First-principles data

At the HSE06 level, substitutional antimony (Sb_Nb) in body-centered cubic columbium (1-in-54 replacement) shows a density of states within about 0.4 eV of the Fermi level of 1.067 states/eV per atom.

At the HSE06 level, CoGa2Al6 (space group P31m) shows a density of states within about 0.4 eV of the Fermi level of 0.220 states/eV per atom.

According to PBEsol, a neutral iridium vacancy defect (v_Ir) in HfZrMoIr (space group F4̄3m) (supercell of 32 atoms) has a density of states within about 0.4 eV of the Fermi level of 0.857 states/eV per atom.

According to r2SCAN+rVV10, a neutral rhodium-on-cobalt antisite (Rh_Co) in CaRhCoP₂ (space group I4̄m2) (supercell of 25 atoms) has a density of states within about 0.4 eV of the Fermi level of 0.423 states/eV per atom, a spin polarisation near the Fermi level of 18.58 %, a net spin moment of the cell of 5.253 μB and a largest spin moment on one atom of 1.129 μB.

At the MS-B86bl level, SrMg₂Pt (space group R3m) shows a density of states within about 0.4 eV of the Fermi level of 0.533 states/eV per atom.

At the r2SCAN level, Mg substituting for Mn (next to 6 Co and 2 Mn) in Mn4Co3 (space group R-3) (1 in 16) shows a density of states within about 0.4 eV of the Fermi level of 0.830 states/eV per atom, a spin polarisation near the Fermi level of 42.90 %, a net spin moment of the cell of 59.98 μB and a largest spin moment on one atom of 3.606 μB.

At the r2SCAN+rVV10 level, nickel incorporated on the platinum sublattice (Ni_Pt) (site 1 of 2) in Co₅Pt₂Pd (space group R3m) (doped with 25% nickel) shows a density of states within about 0.4 eV of the Fermi level of 0.918 states/eV per atom, a spin polarisation near the Fermi level of -68.79 %, a net spin moment of the cell of 21.33 μB and a largest spin moment on one atom of 2.106 μB.

At the HSE06 level, Pd₄CdGa (space group P1) shows a density of states within about 0.4 eV of the Fermi level of 0.237 states/eV per atom and an energy of mixing from Pd2Cd and Pd2Ga in the C2/m structure of 6.004 meV/atom.

At the SOGGA level, Ge3Si4C3 (space group Cm) shows a density of states within about 0.4 eV of the Fermi level of 0.150 states/eV per atom.

At the BLYP level, Co₂Al₅ (space group P6₃/mmc) shows a density of states within about 0.4 eV of the Fermi level of 0.276 states/eV per atom.

At the r2SCAN+SOC level, Ca substituting for Sr (next to 5 Ga and 2 Ge) in Sr4Ga3Ge (space group Pmm2) (1 in 16) shows a density of states within about 0.4 eV of the Fermi level of 0.592 states/eV per atom.

At the HSE06 level, lead incorporated on the tin sublattice (Pb_Sn) in La₈CuSn₂ (space group P1̄) (1-in-6 replacement) shows a density of states within about 0.4 eV of the Fermi level of 0.817 states/eV per atom.

According to rVV10, bismuth incorporated on the selenium sublattice (Bi_Se) (next to 1 Mo and 2 W) in W₂TiMoSe₈ (space group Pmm2) (1-in-16 replacement) has a density of states within about 0.4 eV of the Fermi level of 0.515 states/eV per atom.

According to HSE06, Hf₂TaAlC₃ (space group R3m) has a density of states within about 0.4 eV of the Fermi level of 0.267 states/eV per atom.

According to r2SCAN, a neutral rhodium-on-calcium antisite (Rh_Ca) in Ca₂RhZn₃ (space group R3̄m) (supercell of 24 atoms) has a density of states within about 0.4 eV of the Fermi level of 0.482 states/eV per atom.

At the v2-sregTM level, a neutral germanium vacancy defect (v_Ge) in MgPtPdGe (space group F4̄3m) (supercell of 32 atoms) shows a density of states within about 0.4 eV of the Fermi level of 0.453 states/eV per atom.

According to r2SCAN, neutral interstitial gallium (Gaᵢ) in Zr₂Cu₂Ga₃ (space group P2₁/m) (supercell of 28 atoms) (remark: doubtful: the average over energy may be far from the value at the Fermi level itself, and can even change the other way) has a density of states within about 0.4 eV of the Fermi level of 0.282 states/eV per atom.

According to PBEsol, Ni9Hf4Ti5 (space group P31m) has a density of states within about 0.4 eV of the Fermi level of 1.038 states/eV per atom, a spin polarisation near the Fermi level of 3.30 %, a largest spin moment on one atom of 0.151 μB and an energy of mixing from NiTi and NiHf in the P31m structure of 3.728 meV/atom.

At the r2SCAN-L level, La₂SbSe (space group P4/mmm) shows a density of states within about 0.4 eV of the Fermi level of 0.471 states/eV per atom.

According to r2SCAN+D3(BJ)-ATM, a neutral oxygen vacancy defect (v_O) (site 2 of 4) in CaNbSi₂O₇ (space group C2) (supercell of 33 atoms) has a density of states within about 0.4 eV of the Fermi level of 0.371 states/eV per atom.

At the r2SCAN+SOC level, a neutral silicon-on-platinum antisite (Si_Pt) in Ca₂PtSi (space group R3m) (supercell of 28 atoms) shows a density of states within about 0.4 eV of the Fermi level of 0.588 states/eV per atom.

At the OFR2 level, Mg₄Rh₃Ni (space group R3̄m) shows a density of states within about 0.4 eV of the Fermi level of 0.596 states/eV per atom.

According to PBEsol, indium incorporated on the tin sublattice (In_Sn) (next to 1 Ge and 3 Sn) in Sn₅Ge₇ (space group P3) (1-in-15 replacement) has a density of states within about 0.4 eV of the Fermi level of 0.148 states/eV per atom.

According to BLYP, sulfur incorporated on the oxygen sublattice (S_O) (next to 2 Ti) in Sr₃NbTi₂O₉ (space group P3̄m1) (1-in-27 replacement) has a density of states within about 0.4 eV of the Fermi level of 0.195 states/eV per atom.